Calculated properties

DFT-r2SCAN run on Sr5Ge2 in C2/c (remark: metallic, and in good metals electrons carry most of the heat) finished: bulk over shear modulus = 1.65, longitudinal sound speed = 3.40 km/s, transverse sound speed = 1.97 km/s, mean sound speed = 2.18 km/s, Debye temperature = 193 K, minimum lattice thermal conductivity = 0.36 W/(m K)
DFT-r2SCAN run on LiMoO2(PO4) in P21/c finished: electron density of states mass = 9.9 m_e, effective density of conduction states at 300 K = 7.8e+20 per cm³, distance to the next conduction band = 0.00 eV, hole mass = 7.5 m_e, hole density of states mass = 7.5 m_e, effective density of valence states at 300 K = 5.1e+20 per cm³
DFT-r2SCAN run on GaSn4 in C2/m finished: interband ε2 (0.5 eV) = 237, interband ε2 (0.75 eV) = 143, interband ε2 (1 eV) = 91, interband ε2 (1.25 eV) = 60, interband ε2 (1.5 eV) = 41, interband ε2 (2 eV) = 21
DFT-r2SCAN run on Mg4Pd2PtAg in R-3m finished: mean Bader basin volume (Mg) = 5.5 Å³, mean Bader basin volume (Pd) = 25.9 Å³, mean Bader basin volume (Pt) = 30.1 Å³, mean Bader basin volume (Ag) = 25.3 Å³
DFT-r2SCAN run on V2MnGe in Ama2 finished: mean Bader basin volume (V) = 11.1 Å³, mean Bader basin volume (Mn) = 12.6 Å³, mean Bader basin volume (Ge) = 17.3 Å³
DFT-r2SCAN run on Nb3Ir4Zn in P4/mmm finished: states at Fermi level with spin-orbit coupling = 0.78 per eV per atom, cohesive energy with spin-orbit coupling = 6.27 eV/atom
DFT-r2SCAN run on Ba2Sr2Pd3 in C2/m finished: electrons per atom (filled shells, Ba 5p) = 6.0, band centre from the Fermi level (filled shells, Ba 5p) = -13.91 eV, electrons per atom (filled shells, Pd 4d) = 9.7, band centre from the Fermi level (filled shells, Pd 4d) = -2.59 eV
DFT-r2SCAN run on CuAl2S4 in P-42m finished: volume = 20 Å³/atom